Calculated properties

When an As dangling bond (backed by one As, one Ga and one In) with added OH near the interface of Al2O3 on As-terminated In0.5Ga0.5As(001) (0.9 Å into the In0.5Ga0.5As from its upper (001) interface with Al2O3, arsenic-terminated (interface 1)) is calculated with r2SCAN (remark: one site in one model; shallow levels aren't counted; a lower structure may be missing; the passivant doesn't stay bonded at the defect; the defect moves or rebonds away from this site), the stable charge across the gap of In0.5Ga0.5As is -1 e.